DFT results

When V3B2 on AlN(000-1) is calculated with DFT (r2SCAN), the interface energy is 2.98 J/m².
When a Ti₃Ir/diamond(100) Schottky junction is calculated with DFT (r2SCAN), the interface energy is 2.77 J/m².